DFT results

When Sc6As2PSe3 in C2/m is calculated with DFT (r2SCAN), the states at the Fermi level per eV per atom of its element (Sc 3d) is 0.68, the states at the Fermi level per eV per atom of its element (As 4s) is 0.004, the states at the Fermi level per eV per atom of its element (As 4p) is 0.063, the states at the Fermi level per eV per atom of its element (P 3p) is 0.040 and the states at the Fermi level per eV per atom of its element (Se 4p) is 0.067.